Calculated properties

Task: estimate the HSE06@PBE result for lanthanum bismuth aluminum oxide (LaBiAl<sub>2</sub>O<sub>6</sub>) (space group P4/nbm).
Answer: computed smallest direct gap 4.489 eV

Q: What does r2SCANh give for barium titanium tin oxide (Ba<sub>2</sub>TiSnO<sub>6</sub>) (space group P4/mmm) (ε<sub>biax</sub> = +1% in the (001) plane)?
A: The computed smallest direct gap is 3.243 eV.

Task: estimate the PBE0@PBE result for CdGeBr<sub>6</sub> (space group R3).
Answer: computed smallest direct gap 3.129 eV

Q: What does HSE06 give for Al<sub>4</sub>TeSe<sub>2</sub>S (space group P3m1)?
A: The computed smallest direct gap is 2.146 eV.

Task: estimate the PBEsol+D3(BJ) result for LiHF<sub>2</sub> (lithium bifluoride) (space group R-3m).
Answer: computed smallest direct gap 8.334 eV

Q: What does r2SCAN give for scandium indium gallium oxide (Sc<sub>2</sub>InGaO<sub>6</sub>) (space group R3) (+3% [1-100] uniaxial strain)?
A: The computed smallest direct gap is 3.859 eV.

Task: estimate the HSE06@PBE result for SnMgSiGeN<sub>4</sub> (space group Cm) (ε<sub>biax</sub> = +1% in the (001) plane).
Answer: computed smallest direct gap 2.717 eV

Task: estimate the r2SCANh result for ScIn3O6 (space group R3).
Answer: computed smallest direct gap 3.874 eV